Relaxed structures from a DFT study of F on O's site next to Hf on Si's site in SiO2 (P3221)

They can include metastable forms and reference structures, such as a clean host or a free molecule. Learned potentials proposed many of the starting structures, and made any amorphous part.

A periodic cell (FHfO95Si47, charge -1), relaxed in HSE06:
144
Lattice="-12.2981 4.2602 0 -2.4596 -12.7805 0 7.3788 4.2602 10.8321" pbc="T T T"
Si -3.63 -6.274 0.038
Si -8.522 -6.317 0.063
O -4.556 -10.303 0.561
O -12.021 -6.071 0.637
O -2.161 -5.925 0.587
O -9.471 -1.758 0.607
O -4.582 -1.759 0.619
O -11.964 2.485 0.631
O -7.053 2.496 0.613
O -7.079 -6.08 0.734
O -2.171 -11.357 0.86
O -2.131 -2.493 1.142
O -11.954 -2.331 1.125
O -9.558 -6.816 1.191
O -4.597 -6.783 1.236
O -7.037 -2.486 1.151
O -9.505 1.779 1.164
O -4.586 1.796 1.165
Si -3.441 -10.727 1.726
Si -1.143 -6.464 1.731
Si -11.018 -6.525 1.808
Si -8.492 -2.241 1.794
Si -3.575 -2.221 1.795
Si -10.968 1.997 1.798
Si -6.044 2.038 1.79
Si -6.043 -6.502 1.905
O -1.619 -7.882 2.241
O -11.482 0.609 2.427
O -1.662 0.705 2.418
O -11.535 -7.877 2.505
O -9.031 -3.605 2.46
O -4.103 -3.583 2.471
O -6.567 0.671 2.463
O -6.546 -7.848 2.622
O -10.929 -5.356 2.916
O -1.101 -5.366 2.924
O -8.417 -1.111 2.943
O -3.502 -1.086 2.928
O -6.008 3.186 2.917
O -5.973 -5.311 2.99
O 1.397 -1.169 2.978
Hf -2.91 -8.698 3.477
Si -10.004 -4.227 3.588
Si -0.159 -4.243 3.571
Si -5.072 -4.141 3.632
Si -7.511 0.042 3.607
Si -2.575 0.079 3.565
Si -9.994 4.238 3.646
Si -7.565 -8.507 3.687
F -4.678 -9.518 3.816
O -3.671 -6.983 4.088
O -10.942 -3.083 4.217
O -1.072 -3.072 4.191
O -6.048 -2.98 4.18
O -8.486 1.156 4.237
O -8.53 -7.342 4.251
O -3.58 1.106 4.293
O 1.338 1.062 4.324
O -1.624 -0.563 4.714
O -9.119 -4.858 4.78
O 0.745 -4.859 4.758
O -6.607 -0.539 4.811
O -9.042 3.632 4.799
O -1.756 -9.265 4.915
O -4.208 -4.616 4.912
O -4.389 3.595 4.957
Si -1.139 -1.951 5.35
Si -8.569 -6.231 5.414
Si 1.253 -6.246 5.394
Si -3.668 -6.071 5.381
Si -6.108 -1.945 5.418
Si -8.536 2.242 5.43
Si -3.635 2.242 5.439
Si 1.271 2.156 5.512
O -7.104 -5.963 6.02
O 0.314 -1.758 6.019
O -2.205 -5.936 6.057
O -4.67 -1.763 6.113
O -9.605 -1.744 6.068
O 2.745 2.386 6.114
O -7.083 2.454 6.075
O -2.225 2.448 6.204
O 0.233 -6.763 6.528
O -4.635 -6.695 6.525
O -7.145 -2.485 6.528
O -2.155 -2.434 6.5
O 2.749 -2.518 6.582
O -4.624 1.65 6.598
O -7.063 6.031 6.607
O 0.279 1.626 6.668
Si -6.088 -6.479 7.164
Si -1.211 -6.496 7.191
Si -3.594 -2.283 7.195
Si 1.286 -2.256 7.201
Si -8.582 -2.247 7.209
Si -6.063 1.96 7.227
Si -1.172 1.932 7.297
Si 3.78 1.954 7.263
O -1.731 -7.879 7.833
O 3.206 -7.894 7.847
O -3.993 -3.734 7.78
O -4.158 4.923 7.79
O 0.751 -3.624 7.853
O -1.661 0.547 7.946
O -6.626 0.618 7.911
O 3.313 0.567 7.934
O -5.989 -5.378 8.339
O 1.351 -1.125 8.35
O -1.088 -5.406 8.377
O 3.802 -5.396 8.372
O -3.515 -1.226 8.417
O -5.968 3.111 8.357
O -1.055 3.068 8.438
O 3.825 3.097 8.396
Si -4.982 -4.276 8.935
Si 2.308 -8.539 9.024
Si -0.14 -4.281 9.027
Si 2.293 -0.019 9.038
Si -5.024 4.256 8.971
Si -0.14 4.251 9.025
Si -2.606 -0.077 9.083
Si -7.555 -0.023 9.06
O -5.837 -3.028 9.449
O 1.356 -7.431 9.687
O -1.059 -3.156 9.72
O 3.811 -3.151 9.727
O -3.533 1.074 9.717
O 1.382 1.158 9.65
O -5.954 5.357 9.684
O -1.085 5.375 9.681
O -3.994 3.641 10.047
O 0.82 -4.914 10.149
O 5.743 3.601 10.133
O -4.12 -4.898 10.15
O -6.618 -0.671 10.193
O 3.138 -0.668 10.239
O 0.833 3.662 10.172
O -1.672 -0.678 10.254
Si -6.056 -2.083 10.735
Si 1.357 -6.279 10.825
Si 6.262 2.244 10.815
Si -3.549 2.284 10.786
Si 1.338 2.274 10.816
Si -1.135 6.515 10.818
